DFT results

[PBEsol (partly with r2SCAN force constants) + T-matrix and Boltzmann transport] boron nitride (BN) in F-43m, P_{B}, charge +2, no free-carrier scattering, 1e20 defects/cm³ (remark: the same calculation in r2SCAN missed its lab check on dopants that give free carriers; the defect's scattering is probably a little low): lattice thermal conductivity κL at 300 K including only the force-constant perturbation of the defect = 764 W/m·K
[HSE06 (partly with r2SCAN force constants) + T-matrix and Boltzmann transport] 3C-SiC in F-43m, Ta on C's site, charge +3, Ta relaxed off the site, like an interstitial beside a vacancy, no free-carrier scattering (remark: the same calculation in r2SCAN missed its lab check on dopants that give free carriers; the defect's scattering is probably a little low; may not be converged in the phonon mesh): κL at 300 K with 1 × 10¹⁷ defects/cm³ = 532 W/m·K, phonon heat conductivity for 1 × 10¹⁸ defects per cubic centimetre at 300 K = 478 W/m·K, κph (T = 300 K, n_def = 1 × 10¹⁹ cm⁻³) = 311 W/m·K, lattice thermal conductivity at 300 K for a defect concentration of 1 × 10²⁰ cm⁻³ = 115 W/m·K
[HSE06 (partly with r2SCAN force constants) + T-matrix and Boltzmann transport] aluminium nitride (AlN), Ge_{Al}, charge +1, no free-carrier scattering, 1e20 defects/cm³ (remark: the same calculation in r2SCAN missed its lab check on dopants that give free carriers; the defect's scattering is probably a little low): lattice thermal conductivity perpendicular to the c axis at 300 K = 192 W/m·K, phonon thermal conductivity parallel to the c-axis at T = 300 K = 186 W/m·K
[r2SCAN + T-matrix and Boltzmann transport] zinc-blende GaP in F-43m, B on Ga's site, neutral, 1e20 defects/cm³ (remark: this method missed its lab check): kL (T = 300 K, boundary scattering length 20 nm) = 6.50 W/m·K, kL (T = 300 K, boundary scattering length 100 nm) = 15.2 W/m·K, kL (T = 300 K, boundary scattering length 1000 nm) = 34.9 W/m·K
[PBEsol (partly with r2SCAN force constants) + T-matrix and Boltzmann transport] IGZO (ZnInGaO4) in R3m, Zr_{In}, ordered model, charge +1, no free-carrier scattering, 1e20 defects/cm³ (remark: the same calculation in r2SCAN missed its lab check on dopants that give free carriers; the defect's scattering is probably a little low; the change in the bonds probably reaches beyond the atoms calculated; the real, disordered material conducts heat much less well): lattice thermal conductivity perpendicular to the c axis at 300 K = 24.2 W/m·K, phonon thermal conductivity parallel to the c-axis at T = 300 K = 18.0 W/m·K
[PBEsol (partly with r2SCAN force constants) + T-matrix and Boltzmann transport] beta-Ga2O3 in C2/m, S on O's site, threefold (two octahedral Ga neighbors) O site, neutral, averaged over directions (remark: the same calculation in r2SCAN missed its lab check): κL at 300 K with 1 × 10¹⁷ defects/cm³ = 17.0 W/m·K, phonon heat conductivity for 1 × 10¹⁸ defects per cubic centimetre at 300 K = 17.0 W/m·K, κph (T = 300 K, n_def = 1 × 10¹⁹ cm⁻³) = 16.8 W/m·K, lattice thermal conductivity at 300 K for a defect concentration of 1 × 10²⁰ cm⁻³ = 15.8 W/m·K, κL at 300 K with 1 × 10²¹ defects/cm³ = 11.5 W/m·K
[PBEsol (partly with r2SCAN force constants) + T-matrix and Boltzmann transport] diamond (carbon), Sb_{C}, charge +1, no free-carrier scattering, 1e20 defects/cm³ (remark: the same calculation in r2SCAN missed its lab check on dopants that give free carriers; from a small supercell, whose images affect the defect strongly): kL (T = 300 K, boundary scattering length 20 nm) = 63.3 W/m·K, kL (T = 300 K, boundary scattering length 100 nm) = 167 W/m·K, kL (T = 300 K, boundary scattering length 1000 nm) = 296 W/m·K
[HSE06 (partly with r2SCAN force constants) + T-matrix and Boltzmann transport] zincblende boron monophosphide, Si_{P}, charge -1, no free-carrier scattering, 1e20 defects/cm³ (remark: the same calculation in r2SCAN missed its lab check on dopants that give free carriers; the change in the bonds probably reaches beyond the atoms calculated): phonon thermal conductivity at 300 K with the defect's mass mismatch but unchanged force constants = 528 W/m·K, lattice thermal conductivity κL at 300 K including only the force-constant perturbation of the defect = 483 W/m·K
[PBEsol (partly with r2SCAN force constants) + T-matrix and Boltzmann transport] beta-trisilicon tetranitride, Sb_{Si}, charge -1, Sb relaxed off the site, like an interstitial beside a vacancy, no free-carrier scattering, averaged over directions (remark: the same calculation in r2SCAN missed its lab check on dopants that give free carriers; the defect's scattering is probably a little low; this method makes the pure crystal's conductivity far too high): κL at 300 K with 1 × 10¹⁷ defects/cm³ = 162 W/m·K, phonon heat conductivity for 1 × 10¹⁸ defects per cubic centimetre at 300 K = 156 W/m·K, κph (T = 300 K, n_def = 1 × 10¹⁹ cm⁻³) = 123 W/m·K, lattice thermal conductivity at 300 K for a defect concentration of 1 × 10²⁰ cm⁻³ = 54.1 W/m·K
[PBEsol (partly with r2SCAN force constants) + T-matrix and Boltzmann transport] tetragonal germanium(IV) oxide, P_{Ge}, charge +1, no free-carrier scattering, 1e20 defects/cm³, averaged over directions (remark: the same calculation in r2SCAN missed its lab check on dopants that give free carriers; the defect's scattering is probably a little low): lattice thermal conductivity κL at 300 K including only the force-constant perturbation of the defect = 40.5 W/m·K
[PBEsol (partly with r2SCAN force constants) + T-matrix and Boltzmann transport] gallium mononitride (GaN), Sn_{Ga}, charge +1, no free-carrier scattering, 1e20 defects/cm³, averaged over directions (remark: the same calculation in r2SCAN missed its lab check on dopants that give free carriers; the defect's scattering is probably a little low): lattice thermal conductivity κL at 300 K including only the force-constant perturbation of the defect = 195 W/m·K